{"compound": "alpha-alumina", "space_group": "R-3c", "system": "F substitutional on O next to a Ca substitutional on Al, charge +2, spin 1, about C1 symmetry, nucleus: Al with 6 O at 1.80 to 2.13 Å, 6.47 Å from the atom with the most spin", "method": "DFT-HSE06", "remark": "the isotropic part lacks core polarization", "smallest-magnitude principal value of the ²⁷Al hyperfine tensor [MHz]": -11.8, "aluminum-27 A-tensor principal value ranked second by magnitude [MHz]": -12.5, "²⁷Al principal hyperfine constant A_ii (largest in magnitude) [MHz]": -12.9}
{"compound": "wurtzite aluminum nitride", "system": "Ti substitutional on Al next to a Mg substitutional on Al, charge -1, spin 1/2, about Cs symmetry, nucleus: Al with 4 N at 1.84 to 1.90 Å, 3.12 Å from the atom with the most spin, mean of 2 alike", "method": "DFT-HSE06", "remark": "the isotropic part lacks core polarization", "smallest-magnitude principal value of the ²⁷Al hyperfine tensor [MHz]": 6.30, "aluminum-27 A-tensor principal value ranked second by magnitude [MHz]": 6.48, "²⁷Al principal hyperfine constant A_ii (largest in magnitude) [MHz]": 9.12}